ZnInGaO4 (indium gallium zinc oxide) (space group No. 160), iridium-on-indium substitution, ordered model, charge q = 0, n_def = 1×10²⁰ cm⁻³ / r2SCAN + T-matrix and Boltzmann transport (remark: this method missed its lab check; the real, disordered material conducts heat much less well) / average defect scattering rate of 0.5 THz phonons from the force-constant difference alone 0.0036 ns⁻¹ / average defect scattering rate of 1 THz phonons from the force-constant difference alone 0.054 ns⁻¹ / average defect scattering rate of 1.5 THz phonons from the force-constant difference alone 0.28 ns⁻¹ / average defect scattering rate of 2 THz phonons from the force-constant difference alone 0.95 ns⁻¹ / average defect scattering rate of 3 THz phonons from the force-constant difference alone 29 ns⁻¹ / average defect scattering rate of 4 THz phonons from the force-constant difference alone 31 ns⁻¹
zinc-blende AlP (space group F-43m), interstitial Zn, charge +2, no free-carrier scattering, 1e20 defects/cm³ / PBEsol (partly with r2SCAN force constants) + T-matrix and Boltzmann transport (remark: the same calculation in r2SCAN missed its lab check on dopants that give free carriers; the defect's scattering is probably a little low) / average defect scattering rate of 1 THz phonons from the force-constant difference alone 0.017 ns⁻¹ / average defect scattering rate of 1.5 THz phonons from the force-constant difference alone 0.14 ns⁻¹ / average defect scattering rate of 2 THz phonons from the force-constant difference alone 0.81 ns⁻¹ / average defect scattering rate of 3 THz phonons from the force-constant difference alone 33 ns⁻¹ / average defect scattering rate of 4 THz phonons from the force-constant difference alone 77 ns⁻¹ / average defect scattering rate of 6 THz phonons from the force-constant difference alone 120 ns⁻¹
diamond cubic Si (space group Fd-3m), Ba on Si's site, charge +1, 1 unpaired electron, Ba relaxed off the site, no free-carrier scattering, 1e20 defects/cm³ / r2SCAN + T-matrix and Boltzmann transport (remark: this method missed its lab check on dopants that give free carriers; leaves out scattering by the defect's spin or reorientation; rough, as an atom is too loosely held to be harmonic) / average defect scattering rate of 1 THz phonons from the force-constant difference alone 47 ns⁻¹ / average defect scattering rate of 1.5 THz phonons from the force-constant difference alone 8.2 ns⁻¹ / average defect scattering rate of 2 THz phonons from the force-constant difference alone 150 ns⁻¹ / average defect scattering rate of 3 THz phonons from the force-constant difference alone 160 ns⁻¹ / average defect scattering rate of 4 THz phonons from the force-constant difference alone 210 ns⁻¹ / average defect scattering rate of 6 THz phonons from the force-constant difference alone 170 ns⁻¹
monoclinic hafnium oxide (space group No. 14), arsenic-on-oxygen substitution, O_3c site, defect charge +1, As relaxed to an interstitial-like position next to the vacated site, n_def = 1×10²⁰ cm⁻³, without scattering by free carriers / HSE06 (partly with r2SCAN force constants) + T-matrix and Boltzmann transport (remark: the same calculation in r2SCAN missed its lab check on dopants that give free carriers; the defect's scattering is probably a little low; the host's anharmonic force constants fit less well than usual) / average defect scattering rate of 1.5 THz phonons from the force-constant difference alone 14 ns⁻¹ / average defect scattering rate of 2 THz phonons from the force-constant difference alone 60 ns⁻¹ / average defect scattering rate of 3 THz phonons from the force-constant difference alone 83 ns⁻¹ / average defect scattering rate of 4 THz phonons from the force-constant difference alone 93 ns⁻¹ / average defect scattering rate of 6 THz phonons from the force-constant difference alone 140 ns⁻¹ / average defect scattering rate of 8 THz phonons from the force-constant difference alone 130 ns⁻¹
AlSb (aluminum antimonide), germanium-on-aluminum substitution, charge state -1, off-site Ge (interstitial–vacancy-like), free-carrier scattering neglected, defect concentration 1×10²⁰ cm⁻³ / r2SCAN + T-matrix and Boltzmann transport (remark: this method missed its lab check on dopants that give free carriers; the defect's scattering is probably a little low) / average defect scattering rate of 0.5 THz phonons from the force-constant difference alone 0.15 ns⁻¹ / average defect scattering rate of 1 THz phonons from the force-constant difference alone 4.9 ns⁻¹ / average defect scattering rate of 1.5 THz phonons from the force-constant difference alone 100 ns⁻¹ / average defect scattering rate of 2 THz phonons from the force-constant difference alone 91 ns⁻¹ / average defect scattering rate of 3 THz phonons from the force-constant difference alone 80 ns⁻¹
4H-silicon carbide, tantalum-on-carbon substitution, 4H polytype, Ta displaced from the quasi-cubic C site into a vacancy-interstitial-like configuration, q = +3, defect density 1e20 cm^-3, without phonon-carrier scattering / PBEsol (partly with r2SCAN force constants) + T-matrix and Boltzmann transport (remark: the same calculation in r2SCAN missed its lab check on dopants that give free carriers; the defect's scattering is probably a little low; from a small supercell, whose images affect the defect strongly) / average defect scattering rate of 2 THz phonons from the force-constant difference alone 0.68 ns⁻¹ / average defect scattering rate of 3 THz phonons from the force-constant difference alone 4.3 ns⁻¹ / average defect scattering rate of 4 THz phonons from the force-constant difference alone 22 ns⁻¹ / average defect scattering rate of 6 THz phonons from the force-constant difference alone 250 ns⁻¹ / average defect scattering rate of 8 THz phonons from the force-constant difference alone 200 ns⁻¹ / average defect scattering rate of 12 THz phonons from the force-constant difference alone 230 ns⁻¹
corundum-type gallium oxide, phosphorus-on-oxygen substitution, charge state +5, off-site P (interstitial–vacancy-like), free-carrier scattering neglected, defect concentration 1×10²⁰ cm⁻³ / r2SCAN + T-matrix and Boltzmann transport (remark: this method missed its lab check on dopants that give free carriers; the defect's scattering is probably a little low) / average defect scattering rate of 1.5 THz phonons from the force-constant difference alone 22 ns⁻¹ / average defect scattering rate of 2 THz phonons from the force-constant difference alone 85 ns⁻¹ / average defect scattering rate of 3 THz phonons from the force-constant difference alone 400 ns⁻¹ / average defect scattering rate of 4 THz phonons from the force-constant difference alone 260 ns⁻¹ / average defect scattering rate of 6 THz phonons from the force-constant difference alone 250 ns⁻¹ / average defect scattering rate of 8 THz phonons from the force-constant difference alone 280 ns⁻¹